First-principles data

We ran WC on CsIn4I5 (R-3m, #166) and found that its elastic Debye temperature is 115.4 K.

We ran GGA-PBEsol on Na2LaScTe4 (P2/m, #10) (at the lattice parameters of Na2YScTe4) and found that its elastic Debye temperature is 212.4 K.

When LiCoF4 (Cmmm) is calculated with CHGNet 0.3.0 (machine-learned potential) (remark: not the ground state), the elastic Debye temperature is 311.5 K.

We ran PET-OMAD-S (machine-learned potential) on Ga3Al2P4Sb (Imm2, #44) and found that its elastic Debye temperature is 369.4 K.

When CaLaPTe (R3m, #160) is calculated with SG4, the elastic Debye temperature is 279.8 K.

When NaMgYI6 (P312, #149) (at the lattice parameters of NaMgBiI6) is calculated with GGA-PBEsol, the elastic Debye temperature is 120.1 K.

When Rb2HgSnSe4 (I-42m, #121) is calculated with GGA-PBEsol, the elastic Debye temperature is 148.2 K.

We ran HSE on YAgCd (C2/m) (remark: doubtful: it relaxed to a cell whose proportions differ from the given one's by over 8%) and found that its elastic Debye temperature is 192.8 K.

We ran r²SCAN on FeTi2Si2 (Immm) and found that its elastic Debye temperature is 654.2 K.

When PuSn3 (Pm-3m) is calculated with LDA (remark: not the ground state), the elastic Debye temperature is 225.8 K.

We ran GGA-PBEsol on lithium orthovanadate (C2/m, #12) (at the lattice parameters of Li3NbO4) and found that its elastic Debye temperature is 534.9 K.

We ran SevenNet-0+D3(BJ) (machine-learned potential) on BaSrCuAsO (Cm, #8) and found that its elastic Debye temperature is 241.9 K.